Computed values

We ran B2GP-PLYP-D3(BJ)//ωB97X-D3(BJ) on cleavage of the MoS2–S bond in gas-phase MoS3 (remark: not checked against measurements; spin-contaminated) and found that its bond dissociation energy at 0 K is 4.79 eV.

We ran r2SCAN+rVV10 on the reaction [C2H3O2]* + Hf(MeCp)2Me(OMe) → Me* + [C2H3O2]Hf(MeCp)2(OMe)* (Hf(MeCp)2Me(OMe) = methoxo(methyl)bis(methylcyclopentadienyl)hafnium) at a full inhibitor layer of acetic acid (bound by AcOH + OH* → C2H3O2* + H2O; 6.7 per nm²), less one molecule per cell, on OH-terminated amorphous HfO2 (6.7 OH nm⁻²) (slab cell with a surface area of 1.19 nm²) (remark: one patch of a glass that a learned potential made) and found that its Bader charge on the reacting O atom in the transition state is -1.29 e and its Bader charge on the reacting C atom in the transition state is -0.55 e.

We ran r2SCAN on HSE06 geometries on a Ti interstitial defect in β-silicon nitride (charge +1, spin 3/2, about S6 symmetry, nucleus: Si with 4 N at 1.71 to 1.76 Å, 2.82 Å from the atom with the most spin, mean of 6 alike) and found that its net spin within the atom's Voronoi cell is 0.029 electrons.

We ran HSE06 (partly with r2SCAN force constants) + T-matrix and Boltzmann transport on an Au interstitial defect in 3C-silicon carbide (q = +1, without phonon-carrier scattering) (remark: the same calculation in r2SCAN missed its lab check on dopants that give free carriers; the defect's scattering is probably a little low; rough, as it's largely extrapolated to long waves; from a small supercell, whose images affect the defect strongly) and found that its phononic thermal conductivity at 300 K with 1 × 10²¹ defects per cubic centimetre is 32.2 W/m-K.

When a freestanding (112)-oriented tetragonal Hf0.5Zr0.5O2 (P42/nmc) thin film with a thickness of 8 cation layers (indices based on a 3.6 × 3.6 × 5.2 Å unit cell, layered Hf/Zr ordering, 3 adsorbed HCl per face, 37 Å² surface cell) is calculated with one-shot HSE06 on r2SCAN+rVV10 orbitals and geometries (remark: not checked against measurements), the E_rel of the parent crystal (reference: bulk monoclinic P21/c) is 125.9 meV per cation.

When Al substituting for Si at the Σ5 (310)[001] symmetric tilt grain boundary in fluorite CoSi2 (one impurity atom per 0.89 nm²) is calculated with RPBE (remark: not checked against measurements; the fracture surfaces are metastable; a lower, rearranged form isn't counted; the host has moments that may be an artifact), the Rice-Wang change in work of separation per solute atom, solute at its most stable site on either fracture surface (negative if embrittling) is 0.01 eV.

We ran B3LYP-D4/C-PCM with 12 explicit outer waters on CoF5(OH)³⁻ (aq) (octahedral, S = 2) (remark: a species may have a lower form) and found that its d_avg(Co–F) is 1.973 Å, its average Co–O(hydroxide) bond length is 1.945 Å, its number of hydrogen bonds accepted from the solute by outer-shell water molecules is 1 and its number of hydrogen bonds donated to the solute by outer-shell water molecules is 11.

We ran r2SCAN on an In atom (bonded to 6 O; 2.47 Å from the defect) at interstitial H (charge -1; as a hydroxyl; nearest metals In at 2.5 Å, Ga at 2.5 Å, In at 2.6 Å, In at 2.6 Å and In at 2.9 Å) in amorphous indium gallium oxide with an atomic In:Ga ratio of 2:1 (remark: such values missed their lab check, which had only other elements; a learned potential made the glass; it may ionize in a larger cell; metals trap two of the electrons, and in HSE06 such forms are almost never as stable as charge +1; includes a lasting rearrangement of the glass) and found that its ¹¹⁵In quadrupolar coupling constant C_Q is 244 MHz and its quadrupole asymmetry parameter η is 0.32.

We ran rev-vdW-DF2 on scission of surface-bound CHCCHCHC into surface-bound CCHCHC and CH on Ru(10-11) (remark: not checked against measurements) and found that its ΔrE for separately adsorbed species is -1.01 eV.

We ran r2SCAN+rVV10//rev-vdW-DF2 on SiH3CH3* decomposition to CH3* + SiH3* on an Si-terminated IrSi(011) slab with axes labelled so that b < a < c (remark: the same calculation in rev-vdW-DF2 missed its lab check; it probably has a faster way to split; further bonds break past the saddle) and found that its activation energy (Ea) relative to the adsorbed reactant state is 1.50 eV and its Ea,app (from the gas-phase reactant) is 1.01 eV.

When the reaction Si-N + H2O → Si-OH + H-N of one molecule with one Si-N bond in hydrogenated amorphous SiCN with 21 atomic percent hydrogen (simulated as Si46N32C26H28) (average of 3 typical bonds) is calculated with r2SCAN+rVV10 (remark: barely checked against measurements; the glass is a bond-switching model; this glass's gap and easiest reactions may be those of defects; probably about 0.2 eV too low, to judge by coupled cluster on molecules; many such bonds gave no path; at some sites the attacked bond doesn't fully break; at some sites a higher saddle may lie on the way; at some sites it includes the molecule's move from another atom, where it may react more easily), the barrier height from the molecule's lowest-energy configuration adjacent to the bond is 1.79 eV.

We ran HSE06 on a substitutional F impurity at the O site in rhombohedral lithium niobate (R3c) and found that its nearest-neighbour distance dNN of F (neighbour: Li), charge +1 is 2.08 Å, its F dopant offset from the lattice site at q = +1 is 0.07 Å, its nearest-neighbour distance dNN of F (neighbour: Li), charge 0 is 2.00 Å and its F dopant offset from the lattice site at q = 0 is 0.15 Å.

When an In atom (neighbours O at 2.04, 2.12, 2.16, 2.19 and 2.20 Å; nearest metal Zn at 3.03 Å; 3.57 Å from the defect) at an O vacancy holding two H (charge +1; as two H on metals; the missing O was bonded to 2 In and 2 Zn; nearest metals Zn at 1.9 Å, In at 2.1 Å, In at 2.3 Å, Zn at 3.0 Å and Zn at 3.4 Å) in amorphous In-Zn oxide (In:Zn = 1:2) is calculated with LAK on r2SCAN geometries (remark: a learned potential made the glass; the isotropic part lacks core polarization; this form is never the stable one in HSE06), the A_iso(¹¹⁵In) is -41.9 MHz, the principal hyperfine parameter Aii of ¹¹⁵In (smallest in magnitude) is -41.4 MHz, the ¹¹⁵In hyperfine coupling tensor principal component (intermediate in magnitude) is -41.9 MHz and the principal hyperfine parameter Aii of ¹¹⁵In (largest in magnitude) is -42.3 MHz.

When interstitial H near the Si(001)/Al2O3 interface (0.2 Å into the Si from interface 2, the lower (001) face of Si against Al2O3, bonded to 1 O at charge +1, bonded to 1 Si at charge -1) is calculated with r2SCAN (remark: one site in one model; the same calculation in HSE06 missed its lab check), the thermodynamic transition level ε(+1/-1) relative to the Si valence band maximum is 0.38 eV.

We ran r2SCAN+rVV10 on the reaction O-H* + HfCp(OMe)3 → O-Hf(C5H5)(OMe)2* + MeOH (HfCp(OMe)3 = (cyclopentadienyl)trimethoxohafnium) on native oxide of molybdenum, modeled as amorphous MoO3 with 4.1 OH per nm² (slab cell with a surface area of 1.46 nm²) (remark: this method missed its lab check on barriers; from a constrained structure, not a true saddle; one patch of a glass that a learned potential made) and found that its ETS relative to the separated reactants is -1.05 eV.

When a Zn atom (bonded to 4 O; 3.02 Å from the defect) at interstitial H (charge +1; as a hydroxyl; nearest metals In at 2.8 Å, Zn at 2.9 Å, In at 3.0 Å, Zn at 3.0 Å and In at 3.1 Å) in amorphous InGaZnO4 of low density (5.24 g/cm³) is calculated with LAK on r2SCAN geometries (remark: such values missed their lab check; a learned potential made the glass; includes a lasting rearrangement of the glass), the ⁶⁷Zn quadrupole coupling constant (C_Q) is 30.8 MHz.